DFT results

When the (311) surface of Sn₂TiO₆ (Pbcn, no. 60) is calculated with r²SCAN, the ionization potential (IP) is 7.07 eV.
We ran r²SCAN on the (101) surface of TiTl₂O₃ (Pnma, no. 62) and found that its ionization potential (IP) is 4.78 eV.
When the (010) surface of ZrInCuS₃ (Cmcm, no. 63) is calculated with r²SCAN, the ionization potential (IP) is 4.70 eV.
We ran r²SCAN on the (001) surface of Pd₃Cs₂Se₄ (Fmmm, no. 69) and found that its ionization potential (IP) is 3.55 eV.
When the (100) surface of B1 magnesium sulphide is calculated with r2SCAN+rVV10, the ionization potential (IP) is 5.72 eV.
We ran r²SCAN on the (11-20) surface of Th₇Na₆GeF₃₀ (R-3, no. 148) and found that its ionization potential (IP) is 4.46 eV.
We ran r²SCAN on the (31-1) surface of ZrHf₂O₆ (P2₁/c, no. 14) and found that its ionization potential (IP) is 6.78 eV.
We ran r²SCAN on the (110) surface of Sn₃GeO₈ (C2/c, no. 15) and found that its ionization potential (IP) is 7.64 eV.
When the (10-1) surface of VCrO₅ (P2₁/m, no. 11) is calculated with r2SCAN+U+rVV10, the ionization potential (IP) is 7.99 eV.
We ran r²SCAN on the (10-13) surface of Zn₂Ca₄As₂Te₃ (P-3m1, no. 164) and found that its ionization potential (IP) is 4.45 eV.
We ran r2SCAN+rVV10 on the (101) surface of Li2MgCl4 (Imma) and found that its ionization potential (IP) is 7.49 eV.
We ran r²SCAN on the (001) surface of Hf₂LiN₃ (Immm, no. 71) and found that its ionization potential (IP) is 4.28 eV.
When the (01-12) surface of XeF₈Te (R-3, no. 148) is calculated with r2SCAN+rVV10, the ionization potential (IP) is 8.45 eV.
When the (100) surface of Si15O8N14 (Cmc21) is calculated with r²SCAN, the ionization potential (IP) is 6.87 eV.
When the (0001) surface of SnSb2Te4 (R-3m) is calculated with r²SCAN, the ionization potential (IP) is 5.08 eV.
We ran r2SCAN+rVV10 on the (0001) surface of Pt₂TlS₃ (P-3m1, no. 164) and found that its ionization potential (IP) is 5.22 eV.
When the (102) surface of Zn2ScTi2NbO10 (Pbcm) is calculated with r²SCAN, the ionization potential (IP) is 6.86 eV.
We ran r²SCAN on the (011) surface of Sm3SbO7 (Cmcm) (remark: 4f levels left out) and found that its ionization potential (IP) is 6.02 eV.
We ran r²SCAN on the (101) surface of t-zirconium oxide and found that its ionization potential (IP) is 7.26 eV.
We ran r2SCAN+rVV10 on the (001) surface of Nb₂Sn₂O₇ (P2₁, no. 4) and found that its ionization potential (IP) is 5.47 eV.
We ran r2SCAN+rVV10 on the (10-10) surface of cinnabar mercuric telluride (P3₁21, no. 152) and found that its ionization potential (IP) is 5.09 eV. As measured, HgTe (F-43m) has an ionisation energy of 5.5 eV (photoelectric threshold).
We ran r²SCAN on the (100) surface of WAl₂O₆ (Pnma, no. 62) and found that its ionization potential (IP) is 8.41 eV.
When the (111) surface of AlSc₃O₆ (Ia-3, no. 206) is calculated with r²SCAN, the ionization potential (IP) is 6.37 eV.
When the (10-12) surface of Ge₃Te₂Se (P-3m1, no. 164) is calculated with r2SCAN+rVV10, the ionization potential (IP) is 4.39 eV.
We ran r²SCAN on the (100) surface of Sc₂PbO₄ (Pnma, no. 62) and found that its ionization potential (IP) is 4.97 eV.
When the (111) surface of Hf₂ON₂ (Ibca, no. 73) is calculated with r²SCAN, the ionization potential (IP) is 5.25 eV.
When the (131) surface of Sc2Hf3MoN6 (C2/m) is calculated with r²SCAN, the ionization potential (IP) is 2.23 eV.
When the (010) surface of AgCdAlTe3 (Cm) is calculated with r2SCAN+rVV10, the ionization potential (IP) is 5.43 eV.
We ran r²SCAN on the (010) surface of BiIn2O3F3 (Pca21) and found that its ionization potential (IP) is 6.87 eV.
We ran GGA-PBEsol on the (100) surface of SrSc₂O₄ (strontium scandate) (Fd-3m, no. 227) and found that its ionization potential (IP) is 4.57 eV.
We ran r²SCAN on the (10-14) surface of InNaS₂ (R-3m, no. 166) and found that its ionization potential (IP) is 5.62 eV.
We ran r²SCAN on the (010) surface of NaKB₂Te₂O₁₀ (Pna2₁, no. 33) and found that its ionization potential (IP) is 5.48 eV.